tetragonal GaInCd2Sc2C4 [I-42m]; PBEsol (remark: doubtful: the cell and its end members may not have kept one structure); energy of mixing ΔE_mix (reference states: ScCdInC2 and ScCdGaC2, both in space group P-4m2) -3.864 meV/atom